First-principles data

compound; method; remark; result
single palladium adatom on the clean (001) face of tetragonal W2N isostructural with β-Mo2N; transition-state theory on r2SCAN+rVV10 with rev-vdW-DF2's prefactor; "this method missed its lab check on barriers; the slab's magnetism may be an artefact; the surface is metastable, as it has a lower form"; "k_hop,2 per path, second-easiest direction (T = 25 °C) 3.7e-12 s⁻¹; k_hop,2 per path, second-easiest direction (T = 100 °C) 2.6e-07 s⁻¹; k_hop,2 per path, second-easiest direction (T = 250 °C) 0.089 s⁻¹; k_hop,2 per path, second-easiest direction (T = 400 °C) 100 s⁻¹"
a single C adatom on Rh(110); transition-state theory on PBEsol; the same calculation in r2SCAN+rVV10 missed its lab check on barriers; "k_hop,2 per path, second-easiest direction (T = 25 °C) 0.00023 s⁻¹; k_hop,2 per path, second-easiest direction (T = 100 °C) 0.50 s⁻¹; k_hop,2 per path, second-easiest direction (T = 250 °C) 3200 s⁻¹; k_hop,2 per path, second-easiest direction (T = 400 °C) 410000 s⁻¹"
single Al atom adsorbed on Ru(10-10); transition-state theory on r2SCAN+rVV10 with PBEsol's prefactor; "this method missed its lab check on barriers; the slab's magnetism may be an artefact"; "k_hop,2 per path, second-easiest direction (T = 25 °C) 2.4e-07 s⁻¹; k_hop,2 per path, second-easiest direction (T = 100 °C) 0.0018 s⁻¹; k_hop,2 per path, second-easiest direction (T = 250 °C) 45 s⁻¹; k_hop,2 per path, second-easiest direction (T = 400 °C) 13000 s⁻¹"
single Cl atom adsorbed on W(100); transition-state theory on r2SCAN+rVV10; "this method missed its lab check on barriers; a lower route may have been missed; the slab's magnetism may be an artefact"; "k_hop,2 per path, second-easiest direction (T = 25 °C) 830000 s⁻¹; k_hop,2 per path, second-easiest direction (T = 100 °C) 2e+07 s⁻¹; k_hop,2 per path, second-easiest direction (T = 250 °C) 7.9e+08 s⁻¹; k_hop,2 per path, second-easiest direction (T = 400 °C) 6e+09 s⁻¹"
one Os atom adsorbed on bare NiSi(010) (Pnma, b < a and b < c); transition-state theory on RPBE with r2SCAN+rVV10's prefactor; "the same calculation in r2SCAN+rVV10 missed its lab check on barriers; probably depends on the cell's size; the thin slab distorts; the surface is metastable, as it has a lower form"; "k_hop,2 per path, second-easiest direction (T = 25 °C) 4.9e-27 s⁻¹; k_hop,2 per path, second-easiest direction (T = 100 °C) 3.4e-19 s⁻¹; k_hop,2 per path, second-easiest direction (T = 250 °C) 2.9e-10 s⁻¹; k_hop,2 per path, second-easiest direction (T = 400 °C) 2.6e-05 s⁻¹"
isolated Sb atom adsorbed on a bare, distorted cubic TaN(100) slab; transition-state theory on rev-vdW-DF2; "the same calculation in r2SCAN+rVV10 missed its lab check on barriers; a lower route may have been missed; a soft, vacancy-free slab, unlike the real crystal"; "k_hop,2 per path, second-easiest direction (T = 25 °C) 2700 s⁻¹; k_hop,2 per path, second-easiest direction (T = 100 °C) 150000 s⁻¹; k_hop,2 per path, second-easiest direction (T = 250 °C) 1.5e+07 s⁻¹; k_hop,2 per path, second-easiest direction (T = 400 °C) 1.9e+08 s⁻¹"
a single Nb adatom on Cu(110); transition-state theory on PBEsol with r2SCAN+rVV10's prefactor; "the same calculation in r2SCAN+rVV10 missed its lab check on barriers; the adatom is metastable, as it's lower once it enters or rearranges the surface; functionals disagree on its spin"; "k_hop,2 per path, second-easiest direction (T = 25 °C) 5e-23 s⁻¹; k_hop,2 per path, second-easiest direction (T = 100 °C) 5.1e-16 s⁻¹; k_hop,2 per path, second-easiest direction (T = 250 °C) 5e-08 s⁻¹; k_hop,2 per path, second-easiest direction (T = 400 °C) 0.0013 s⁻¹"
single Cu adatom on Al(111) with 0.25 ML Co substituted into the top layer; transition-state theory on PBEsol; "not checked against measurements; the adatom is partly embedded, or the surface buckles under it; the clean slab's structure differs between functionals; the added element's arrangement is assumed"; "k_hop,2 per path, second-easiest direction (T = 25 °C) 9.4e-20 s⁻¹; k_hop,2 per path, second-easiest direction (T = 100 °C) 2.1e-13 s⁻¹; k_hop,2 per path, second-easiest direction (T = 250 °C) 3.8e-06 s⁻¹; k_hop,2 per path, second-easiest direction (T = 400 °C) 0.039 s⁻¹"
a single Zn adatom on bare Ge(100), with buckled dimers (p(2×2)); transition-state theory on rev-vdW-DF2 with r2SCAN+rVV10's prefactor; the same calculation in r2SCAN+rVV10 missed its lab check on barriers; "k_hop,2 per path, second-easiest direction (T = 25 °C) 36000 s⁻¹; k_hop,2 per path, second-easiest direction (T = 100 °C) 2e+06 s⁻¹; k_hop,2 per path, second-easiest direction (T = 250 °C) 2e+08 s⁻¹; k_hop,2 per path, second-easiest direction (T = 400 °C) 2.5e+09 s⁻¹"
a single Cl adatom on bare NiAl(110); transition-state theory on r2SCAN+rVV10; this method missed its lab check on barriers; "k_hop,2 per path, second-easiest direction (T = 25 °C) 2.6e+10 s⁻¹; k_hop,2 per path, second-easiest direction (T = 100 °C) 7e+10 s⁻¹"